Crystal & Space group & Method & Result \\
\hline
vacancy-ordered double perovskite caesium hexachlorogermanate & - & HSE & ε_s 6 \\
monoclinic TlNbOF4 & C2, No. 5 & r²SCAN+rVV10 & pressure dependence of the mean index of refraction d⟨n⟩/dP 25.49 10⁻³ per GPa; maximum stress-optic coefficient 18.45 per TPa; maximum acousto-optic figure of merit M_2 for longitudinal waves 53 10⁻¹⁵ s³/kg; maximum Brillouin figure of merit n⁷p²/(ρv) 687.6 10⁻⁹ m² s/kg \\